Computed values

Crystal, Symmetry, System, Theory, Remark, Ionization energy [eV]
Ga2SeS, "P3m1, No. 156", "2D sheet, 1-layer", PBE+D3, doubtful, 6.2
NbRuSb half-Heusler, -, "(110) slab, film thickness 8.7 Å", DFT-r2SCAN, -, 4.3